When a Pt substitutional on Nb in CrB-type BNb (1 in 14) is calculated with HSE, the energy of substitution is 2.5 eV.
We ran DFT-LDA on the (100) ClCuI surface [P1̄, no. 2] (12.1 Å film) and found that its calculated energy band gap is 0.0 eV.
When a two-dimensional structure of Se₄Tl₄Zr [C2/m, no. 12] (2 layers) is calculated with r2SCAN+rVV10, the mean nearest-neighbour (NN) spacing is 2.824 Å, the z_max − z_min of the atomic positions is 12.21 Å and the average interlayer spacing is 7.031 Å.
We ran r²SCAN on a neutral Ba antisite on the Si site in trigonal BaSi₂ [P3̄m1, no. 164] (54-atom cell) and found that its mean outward relaxation of the nearest neighbours around the defect is 0.211 Å and its largest displacement of a host atom is 0.402 Å.
When the (100) surface of TaWMo4 [Cmmm] (8.9 Å film) is calculated with MS-PBEl (remark: doubtful: it includes the strain energy of another functional's geometry), the surface formation energy is 3.1 J m⁻².
We ran DFT-LDA on the (11-20) surface of HgZnO2 [R-3m] (9.6 Å film) and found that its calculated lowest direct bandgap is 0.973 eV.
When the (001) Cu₂InSn surface [Pmmn, no. 59] (21.3 Å film) is calculated with r²SCAN, the mean nearest-neighbour (NN) spacing is 2.576 Å, the z_max − z_min of the slab's atomic positions is 19.72 Å and the shortest interatomic distance is 2.466 Å.
When InTiV [I4mm, no. 107] is calculated with r²SCAN, the Poisson's ratio (Hill) is 0.234, the longitudinal sound speed in the polycrystalline material is 5.550 km s⁻¹, the isotropic aggregate VS is 3.272 km s⁻¹ and the elastic Debye temperature θD is 415.3 K.